{"formula": "Cd3GaN", "sg": "No. 221", "xc": "PET-OMat-S (machine-learned potential)", "K0 [GPa]": 64}
{"formula": "NiCuAl2", "sg": "P4/mmm", "xc": "SevenNet-0 (machine-learned potential)", "remark": "doubtful: it relaxed to a cell whose proportions differ from the given one's by over 8%", "K0 [GPa]": 151}